Simulation summary

## rhombohedral CaAsH (space group No. 160)
GLLB-SC results
electron band mass: 0.37 m_e

## monoclinic Na4SiGeO6 (space group No. 8), SL with (m, n) = (2, 2)
r2SCAN+rVV10 results
electron band mass: 0.47 m_e

## tetragonal Bi2HgZnSr2Na2 (space group No. 115), SL with (m, n) = (3, 3)
r2SCAN results
electron band mass: 0.21 m_e

## tetragonal Cd4S2SeTe (space group No. 82)
PBEsol results
electron band mass: 0.07 m_e

## tetragonal ordered Sn0.5Ge0.5S2 (space group No. 82), SL with (m, n) = (1, 1)
r2SCAN results
electron band mass: 0.42 m_e

## trigonal AgYTe2 (space group No. 164)
PBEsol results
remark: doubtful: the gap is so narrow that the bands may be inverted
electron band mass: 0.32 m_e

## Al2SbAs (space group Cmmm), 1 + 1 superlattice
PBEsol+D3(BJ) results
electron band mass: 0.19 m_e

## tetragonal BiMg2Ba2SbH2 (space group No. 99), SL with (m, n) = (1, 1)
PBEsol results
electron band mass: 0.31 m_e

## triclinic Zn2SiGeP2Sb2 (space group No. 1), SL with (m, n) = (1, 1)
PBEsol results
remark: doubtful
electron band mass: 0.32 m_e

## B2AsP (space group P-4m2), 3 + 3 superlattice
PBEsol results
electron band mass: 0.33 m_e

## NaLiCa2Cl6 (space group R3), 2 + 2 superlattice
r2SCAN results
electron band mass: 0.45 m_e

## chalcopyrite SnZnAs2
HSE06 results
electron band mass: 0.04 m_e